{"compound": "Ta2NbIr", "space_group": "Fm-3m", "method": "r2SCAN+SOC", "volume [Å³ per atom]": 16.7}
{"compound": "NbMo2", "space_group": "P4/mmm", "method": "PBEsol", "elastic constant C44 [GPa]": 79.04, "Drude plasma energy (mean over directions) [eV]": 7.734, "Drude plasma energy (in the basal plane) [eV]": 7.870, "Drude plasma energy (along c) [eV]": 7.455, "resistivity times mean free path, ρλ (mean over directions) [10⁻¹⁶ Ω m²]": 7.225, "resistivity times mean free path, ρλ (in the basal plane) [10⁻¹⁶ Ω m²]": 7.073}
{"compound": "RbK4CuO2S", "space_group": "P4/mmm", "method": "r2SCAN+D3(BJ)", "remark": "doubtful: it includes the strain energy of another functional's geometry", "energy of formation [eV per atom]": -1.24}
{"compound": "ZrSnGe2O8", "space_group": "Imm2", "method": "PBEsol", "remark": "without LO-TO splitting", "top optical phonon [cm⁻¹]": 811}
{"compound": "Li4CuNCl2", "space_group": "Immm", "method": "HSE06", "computed band gap [eV]": 2.53}
{"compound": "CsRbTe2", "space_group": "Pmc2_1", "method": "PET-OMAD-S+D3(BJ) (machine-learned potential)", "energy of formation [eV per atom]": -0.88}
{"compound": "LiFeHf2O6", "space_group": "R3", "method": "HSE06", "largest spin moment on one atom [μB]": 4.193}
{"compound": "Rb2KInI3Br", "space_group": "Pm", "method": "r2SCAN", "mean electron mass [electron masses]": 0.54}
{"compound": "TaTi2InB", "space_group": "P4/mmm", "method": "HSE06", "density of states within about 0.2 eV of the Fermi level [states/eV per atom]": 0.493, "shear modulus (Hill average) [GPa]": 97.71, "Young's modulus (Hill average) [GPa]": 243.2, "elastic constant C11 [GPa]": 318.4, "elastic constant C12 [GPa]": 64.95, "elastic constant C13 [GPa]": 73.79}
{"compound": "K6Hg3O", "space_group": "C2/m", "method": "HSE06", "volume [Å³ per atom]": 39.5}
{"compound": "GeC", "space_group": "Ama2", "method": "HSE06", "volume [Å³ per atom]": 16.1}
{"compound": "AgCuFe2O4", "space_group": "P-6m2", "method": "r2SCAN", "remark": "doubtful: it relaxed to a cell whose proportions differ from the given one's by over 8%", "energy of formation [eV per atom]": -1.16}